Computed values

Ge in place of one Si atom in the top plane of the Si-terminated tetragonal WSi2(112) surface by rev-vdW-DF2 (remark: this method missed its lab check on pure metals) -> formation energy of substitutional Ge on the Si site (referenced to the elemental solids) -0.23 eV, energy of segregation from the corresponding site 4.4 Å deep to this site (negative if favorable) -0.88 eV
substitutional Ge at the Al site 2.1 Å below the Al/Ru-terminated RuAl(110) surface by RPBE on rescaled rev-vdW-DF2 geometries (remark: the same calculation in rev-vdW-DF2 missed its lab check on pure metals) -> formation energy of substitutional Ge on the Al site (referenced to the elemental solids) 0.59 eV, energy of segregation from the corresponding site 4.2 Å deep to this site (negative if favorable) 0.04 eV
one Rh atom filling a single Ni vacancy 4.2 Å beneath the Al/Ni-terminated (110) facet of NiAl by rev-vdW-DF2 (remark: this method missed its lab check on pure metals) -> substitution energy ΔE_sub (Rh source: solid Rh, Ni sink: bulk ferromagnetic Ni) -0.61 eV
substitutional Ir on the Ta site in amorphous Ni50Ta50, site-averaged by PBEsol on r2SCAN geometries (remark: not checked against measurements; a learned potential made the glass; only 2 sites gave a value) -> site-substitution energy against elemental bulk Ir and Ta -1.05 eV
one Ru atom replacing one Sc atom 2.6 Å under the Sc-terminated (010) face of ScSi, axes c < a < b by rev-vdW-DF2 (remark: this method missed its lab check on pure metals) -> formation energy of substitutional Ru on the Sc site (referenced to the elemental solids) 2.00 eV
substitutional O at a site 2.4 Å below the Al(111) surface, optimized geometry has O off its nominal site by r2SCAN+rVV10 on rescaled rev-vdW-DF2 geometries (remark: the same calculation in rev-vdW-DF2 missed its lab check on pure metals; metastable, as the impurity lies lower away from the site) -> E_f(O_Al) referenced to H2O(g) − H2(g) and solid Al -0.73 eV, energy of segregation from the corresponding site 4.7 Å deep to this site (negative if favorable) -0.22 eV
substitutional Ru on the Ta site in amorphous Ta4N5, site-averaged by PBEsol on r2SCAN geometries (remark: not checked against measurements; a learned potential made the glass) -> site-substitution energy against elemental bulk Ru and Ta 2.36 eV
fluorine replacing one molybdenum atom 2.4 Å beneath the silicon-terminated (10-11) face of hexagonal MoSi2, optimized geometry has F off its nominal site by BEEF-vdW on rescaled rev-vdW-DF2 geometries (remark: the same calculation in rev-vdW-DF2 missed its lab check on pure metals; metastable, as the impurity lies over 1 eV lower away from the site) -> E_sub (F from HF(g) − ½H2(g), Mo to Mo(s)) 3.18 eV, energy of segregation from the corresponding site 4.6 Å deep to this site (negative if favorable) -0.77 eV
In-doped stepped Rh(211) (one dopant atom on the Rh site 0.7 Å below the surface) by RPBE on rescaled rev-vdW-DF2 geometries (remark: the same calculation in rev-vdW-DF2 missed its lab check on pure metals) -> substitution energy of In for Rh (In referenced to gas-phase InH3 minus 3/2 H2, Rh to solid Rh) -3.22 eV, energy of segregation from the corresponding site 4.5 Å deep to this site (negative if favorable) -1.47 eV
Cl in place of one Si atom in the top plane of the Si-terminated MnP-type RhSi(011) surface, b < a < c setting, Cl relaxes off-site by rev-vdW-DF2 (remark: this method missed its lab check on pure metals; metastable, as the impurity lies lower away from the site) -> E_sub (Cl from HCl(g) − ½H2(g), Si to Si(s)) 0.93 eV, energy of segregation from the corresponding site 4.2 Å deep to this site (negative if favorable) -2.41 eV
Mo-doped stepped Ir(211) (one dopant atom on the Ir site 2.2 Å below the surface) by RPBE on rescaled rev-vdW-DF2 geometries (remark: the same calculation in rev-vdW-DF2 missed its lab check on pure metals) -> formation energy of substitutional Mo on the Ir site (referenced to the elemental solids) -1.36 eV, energy of segregation from the corresponding site 4.6 Å deep to this site (negative if favorable) -0.29 eV
one Sn atom replacing one Si atom 2.7 Å under the Si-terminated (011) face of IrSi, axes chosen so that b < a < c by BEEF-vdW on rescaled rev-vdW-DF2 geometries (remark: the same calculation in rev-vdW-DF2 missed its lab check on pure metals) -> substitution energy E_sub (Sn from solid α-Sn, Si to solid Si) 1.55 eV
Ag_Si defect in the topmost plane of the Si-terminated (110) surface of Mo3Si by RPBE on rescaled rev-vdW-DF2 geometries (remark: the same calculation in rev-vdW-DF2 missed its lab check on pure metals) -> formation energy of substitutional Ag on the Si site (referenced to the elemental solids) 1.63 eV, energy of segregation from the corresponding site 3.2 Å deep to this site (negative if favorable) -1.01 eV
one molybdenum atom replacing a host atom in the outermost atomic plane of the stepped (10-15) face of ruthenium by r2SCAN+rVV10 on rescaled rev-vdW-DF2 geometries (remark: the same calculation in rev-vdW-DF2 missed its lab check on pure metals) -> formation energy of substitutional Mo on the Ru site (referenced to the elemental solids) -0.24 eV, energy of segregation from the corresponding site 3.9 Å deep to this site (negative if favorable) 0.10 eV
Ti in place of one Co atom 3.0 Å below the Co/Si-terminated CoSi(100) surface by BEEF-vdW on rescaled rev-vdW-DF2 geometries (remark: the same calculation in rev-vdW-DF2 missed its lab check on pure metals; the clean slab may be magnetic) -> substitution energy ΔE_sub (Ti source: solid Ti, Co sink: bulk ferromagnetic Co) 0.93 eV
one Pd-for-Si substitution 3.1 Å deep in C54-type TiSi2(111) with Si termination, cell edges a₀ < b₀ < c₀ by RPBE on rescaled rev-vdW-DF2 geometries (remark: the same calculation in rev-vdW-DF2 missed its lab check on pure metals; the clean surface is partly reconstructed) -> formation energy of substitutional Pd on the Si site (referenced to the elemental solids) 0.37 eV, energy of segregation from the corresponding site 4.4 Å deep to this site (negative if favorable) -0.28 eV